## orthorhombic MoCoAs (#62)
r2SCAN results
shear modulus μ: 98 GPa
Young's modulus (Y): 254 GPa

## Zr2Ti2C3 (C2/m)
r2SCAN results
shear modulus μ: 140 GPa
Young's modulus (Y): 336 GPa